compound  symmetry  theory  average volume per atom [Å³/atom]
ordered TaW2.5Mo2.5  C2/m  r²SCAN  16.1
La4P2TeS  P2/m  r2SCAN+rVV10  28.6